Calculated properties

Q: What does r2SCAN give for PuSbTe (space group P4/nmm)?
A: The volume is 29 Å³/atom.

Task: estimate the SOGGA11-X result for Ca₆HfS₈ (space group Fm3̄m).
Answer: calculated smallest direct gap 5.127 eV

Task: estimate the LDA result for a sheet of ScTeCl (remark: doubtful).
Answer: electron affinity 4.8 eV

Q: What does HSE06 give for stannite-type Cu₂ZnSnSe₄ (strained +2.25% in shear between [110] and [001])?
A: The calculated smallest direct gap is 0.606 eV.
When unstrained Cu2ZnSnSe4 (tetragonal, I-4) is measured, the band gap is 1.0 eV.